Calculated properties

Calculations on HgZn3S2Se2 (space group Cm) with PET-OMAD-S (machine-learned potential) yield a formation energy of -0.6 eV/atom.
With PET-MAD-S 1.6 (machine-learned potential), we obtain for Ta2NbN3 (space group P3) a formation energy of -1.3 eV/atom.